DFT results

1. ordered Sn0.25Si0.75 (Pmma), Ga dopant on a Sn site, 25% Ga: DFT-LDA density of states within about 0.4 eV of the Fermi level 0.085 states/eV per atom
2. WMo2VS6O2 (Cm): rVV10 density of states within about 0.4 eV of the Fermi level 0.171 states/eV per atom
3. CdB4Sn (Pmmm), neutral interstitial N atom, 24-atom cell: r²SCAN+D3(BJ) density of states within about 0.4 eV of the Fermi level 0.202 states/eV per atom
4. IrPd2NiGe2 (P4/nmm), In substituting for Pd (9-fold site), 12.5% In: DFT (PBEsol) density of states within about 0.4 eV of the Fermi level 0.357 states/eV per atom
5. CoNiSi2 (Pmn21): DFT (PBEsol) density of states within about 0.4 eV of the Fermi level 0.347 states/eV per atom
6. HfTa2NbC4 (C2/m), neutral Hf antisite on the Ta site, 32-atom cell: BLYP density of states within about 0.4 eV of the Fermi level 0.302 states/eV per atom
7. TiNbRu4Al2 (R-3m), Zn substituting for Al, 25% Zn: DFT (PBEsol) (remark: doubtful) density of states within about 0.4 eV of the Fermi level 0.576 states/eV per atom
8. TiMoSe4 (P-6m2): optB88-vdW density of states within about 0.4 eV of the Fermi level 0.331 states/eV per atom
9. body-centered cubic vanadium: WC density of states within about 0.4 eV of the Fermi level 1.574 states/eV per atom, Drude plasma energy (mean over directions) 8.447 eV, resistivity times mean free path, ρλ (mean over directions) 3.355 10⁻¹⁶ Ω m² [observed: plasma energy 5.2 eV]
10. IrCu2Al3 (Cmmm), neutral Cu antisite on the Al site (8-fold site), 24-atom cell: DFT (PBEsol) density of states within about 0.4 eV of the Fermi level 0.246 states/eV per atom
11. B2 TiRu, neutral Ti vacancy, 32-atom cell: r2SCAN meta-GGA density of states within about 0.4 eV of the Fermi level 0.335 states/eV per atom
12. TiNb2MoN4 (P2/m), neutral interstitial H atom, 32-atom cell: DFT (PBEsol) density of states within about 0.4 eV of the Fermi level 0.330 states/eV per atom
13. Hf2TiC3 (P2/m), Sc substituting for Hf (site 2 of 3), 12.5% Sc: DFT (PBEsol) density of states within about 0.4 eV of the Fermi level 0.175 states/eV per atom
14. dhcp aluminum, neutral interstitial N atom, 48-atom cell: r2SCAN meta-GGA density of states within about 0.4 eV of the Fermi level 0.335 states/eV per atom
15. TaMoSe4 (P-6m2), neutral interstitial O atom, 24-atom cell: DFT-LDA density of states within about 0.4 eV of the Fermi level 0.222 states/eV per atom
16. RuCu2Al6 (P-3m1), Pd dopant on a Ru site, 1 in 4: LAK density of states within about 0.4 eV of the Fermi level 0.336 states/eV per atom
17. palladium disulfide (Pbca), Au dopant on a Pd site, 12.5% Au: PBE+D3(BJ) (remark: doubtful) density of states within about 0.4 eV of the Fermi level 0.316 states/eV per atom
18. Hf2Zr3TiC2N4 (Amm2): DFT (PBE) (remark: doubtful: the k-mesh, or the interpolation on it, may be too coarse) density of states within about 0.4 eV of the Fermi level 0.292 states/eV per atom
19. SrCd2Sb2 (C2/m): DFT (PBEsol) density of states within about 0.4 eV of the Fermi level 0.047 states/eV per atom
20. MgY2Ge2 (P4/mbm), neutral Y vacancy, 30-atom cell: DFT (PBE) density of states within about 0.4 eV of the Fermi level 0.407 states/eV per atom
21. Hf2CO (R-3m): DFT (PBEsol) density of states within about 0.4 eV of the Fermi level 0.273 states/eV per atom
22. NbSnS2 (P63/mmc): DFT-LDA (remark: doubtful) density of states within about 0.4 eV of the Fermi level 0.331 states/eV per atom
23. HfSiO (P4/nmm), Se dopant on an O site, 1 in 8: DFT (PBE) density of states within about 0.4 eV of the Fermi level 0.235 states/eV per atom
24. TaWS4 (P-6m2), neutral S vacancy (next to 3 W), 24-atom cell: rev-vdW-DF2 density of states within about 0.4 eV of the Fermi level 0.424 states/eV per atom
25. Ti5Al2C3 (R-3m), B dopant on a C site (site 1 of 2), 11.1% B: DFT-LDA density of states within about 0.4 eV of the Fermi level 0.387 states/eV per atom
26. Sn2Si3C2Ge3 (Cm), In dopant on a Sn site (3-fold site), 1 in 6: DFT-LDA density of states within about 0.4 eV of the Fermi level 0.158 states/eV per atom
27. ordered W0.5Mo0.5N (P63/mmc), neutral N vacancy, 32-atom cell: r2SCAN meta-GGA density of states within about 0.4 eV of the Fermi level 0.363 states/eV per atom
28. MgZnNi4O8 (I-4): DFT (PBEsol) density of states within about 0.4 eV of the Fermi level 0.451 states/eV per atom, spin polarisation near the Fermi level 78.95 %, largest spin moment on one atom 0.732 μB
29. InGaNAs (R3m): DFT (PBE) (remark: doubtful) density of states within about 0.4 eV of the Fermi level 0.091 states/eV per atom
30. Ti2CN (R-3m), P dopant on a C site, 1 in 7: DFT (PBE) density of states within about 0.4 eV of the Fermi level 0.329 states/eV per atom
31. fcc scandium: DFT (PBEsol) density of states within about 0.4 eV of the Fermi level 1.800 states/eV per atom, shear modulus (Hill average) 25.60 GPa, Young's modulus (Hill average) 66.37 GPa, elastic constant C11 73.89 GPa, elastic constant C12 44.51 GPa, elastic constant C44 37.13 GPa [observed: Sc (P63/mmc): shear modulus 29.4 GPa (298 K); Sc (α, P63/mmc): Young's modulus 74.4 GPa (300 K)]
32. ScV4N5 (P4/mmm): r2SCAN meta-GGA density of states within about 0.4 eV of the Fermi level 0.503 states/eV per atom